{"compound": "freestanding BiOCl monolayer with one O vacancy", "method": "HSE06", "remark": "such sites, shapes and spins missed their lab check", "total magnetic moment (spin only) in charge state +2 [μ_B]": 0.0, "total magnetic moment (spin only) in charge state +1 [μ_B]": 1, "total magnetic moment (spin only) in charge state 0 [μ_B]": 0.0, "total magnetic moment (spin only) in charge state -1 [μ_B]": 1, "total magnetic moment (spin only) in charge state -2 [μ_B]": 0.0}
{"compound": "isolated He atom on suspended monolayer h-BN with one N monovacancy", "system": "the relaxed defect's two sides differ, and one is called the upper, in its physisorption well on the upper side", "method": "RPBE-D3(0) on r2SCAN+rVV10 geometries", "total magnetic moment [μ_B]": 1}
{"compound": "Se-for-S substitution in a freestanding 2H-phase MoS2 monolayer", "method": "HSE06", "remark": "such sites, shapes and spins missed their lab check", "total magnetic moment (spin only) in charge state 0 [μ_B]": 0.0, "shortest Se–Mo interatomic distance at charge 0 [Å]": 2.51, "Bader partial charge on the Se atom, cell charge 0 [e]": -0.45}
{"compound": "P_S defect in a free-standing GaS monolayer", "method": "HSE06", "remark": "such sites, shapes and spins missed their lab check", "total magnetic moment (spin only) in charge state -1 [μ_B]": 0.0, "shortest P–Ga interatomic distance at charge -1 [Å]": 2.32, "Bader partial charge on the P atom, cell charge -1 [e]": -0.82}
{"compound": "Cu adatom on a freestanding 2H-MoTe2 monolayer", "method": "HSE06", "remark": "the same atoms are lower as another defect; the spin is unsure; may be a broken-symmetry spin state; such sites, shapes and spins missed their lab check", "total magnetic moment (spin only) in charge state -1 [μ_B]": 0.0}
{"compound": "vacant N site close to the coherent, pseudomorphic Al0.25Ga0.75N/GaN(0001) interface", "system": "in GaN, 1.6 Å from interface 1 (GaN (0001), Ga face, against Al0.25Ga0.75N), 4 Ga neighbours", "method": "HSE06", "remark": "one site in one model", "total spin moment in charge state +1 [μ_B]": 0.00, "minimum Ga–Ga distance across the vacancy (q = +1) [Å]": 3.20}
{"compound": "an O vacancy with added F near the interface of amorphous Al2O3 on amorphous InGaZnO4", "system": "2.4 Å into the amorphous InGaZnO4 from interface 1", "method": "HSE06", "remark": "one site in one model", "total spin moment in charge state +1 [μ_B]": 0.00, "length of the shortest bond formed by the F atom, with Ga, charge state +1 [Å]": 1.906, "IAO atomic charge of F for the defect in charge state +1 [e]": -0.58}
{"compound": "nitrided SiO2 on Si(110)", "system": "Si dangling bond (backed by three Si, a centre of the Pb family) near the interface, 1.0 Å into the Si from interface 2", "method": "HSE06", "remark": "one site in one model", "total spin moment in charge state 0 [μ_B]": 1, "d_min of the Si atom (bond to Si, q = 0) [Å]": 2.325, "IAO atomic charge of Si for the defect in charge state 0 [e]": -0.08, "largest atomic Hirshfeld spin population, on Si, charge state 0 [μ_B]": 0.56}
{"compound": "missing N atom near the SiO2-on-Si3N4 interface", "system": "a-Si3N4 side, 2.4 Å from interface 2, site with 3 Si nearest neighbors", "method": "HSE06", "remark": "one site in one model", "total spin moment in charge state +1 [μ_B]": 0.00, "minimum Si–Si distance across the vacancy (q = +1) [Å]": 2.44}
{"compound": "V_O–H complex near the a-Al2O3/a-InGaZn4O7 interface", "system": "z = 0.7 Å into amorphous Al2O3, with z = 0 at interface 1", "method": "HSE06", "remark": "one site in one model", "total spin moment in charge state +1 [μ_B]": 0.00, "length of the shortest bond formed by the H atom, with Al, charge state +1 [Å]": 1.704, "IAO atomic charge of H for the defect in charge state +1 [e]": -0.34}
{"compound": "an O vacancy near the interface of Al2O3 on As-terminated In0.5Ga0.5As(001)", "system": "3.6 Å into the amorphous Al2O3 from interface 1, the upper As-terminated (001) face of In0.5Ga0.5As against Al2O3, at a site bonded to 3 Al", "method": "HSE06", "remark": "one site in one model", "total spin moment in charge state 0 [μ_B]": 0.00, "minimum Al–Al distance across the vacancy (q = 0) [Å]": 2.72}
{"compound": "Cd_Ga defect in a free-standing GaSe monolayer", "method": "HSE06", "remark": "such sites, shapes and spins missed their lab check", "total magnetic moment (spin only) in charge state -1 [μ_B]": 0.0, "shortest Cd–Ga interatomic distance at charge -1 [Å]": 2.56, "Bader partial charge on the Cd atom, cell charge -1 [e]": 0.52}
{"compound": "V_O–F complex near the a-SiO2/a-InGaZnO4 interface", "system": "z = 0.7 Å into amorphous InGaZnO4, with z = 0 at interface 2", "method": "HSE06", "remark": "one site in one model", "total spin moment in charge state +1 [μ_B]": 0.00, "length of the shortest bond formed by the F atom, with Si, charge state +1 [Å]": 1.708, "IAO atomic charge of F for the defect in charge state +1 [e]": -0.52}
{"compound": "one Ar atom on free-standing monolayer h-BN with a single B vacancy", "system": "at the transition state for passing through", "method": "rev-vdW-DF2 on r2SCAN+rVV10 geometries", "total magnetic moment [μ_B]": 1, "size of the largest atomic moment that opposes the main one (in its PAW sphere) [μB]": 0.48, "size of the largest atomic moment (in its PAW sphere) [μB]": 0.54}
{"compound": "a Si vacancy near the interface of pseudomorphic Si0.75Ge0.25 on Si(001)", "system": "3.4 Å into the Si from interface 1, at a site bonded to 4 Si", "method": "HSE06", "remark": "one site in one model", "total spin moment in charge state -2 [μ_B]": 0.00, "minimum Si–Si distance across the vacancy (q = -2) [Å]": 2.63}
{"compound": "one P atom on free-standing pristine monolayer h-BN", "system": "where it lands", "method": "r2SCAN+rVV10", "total magnetic moment [μ_B]": 3}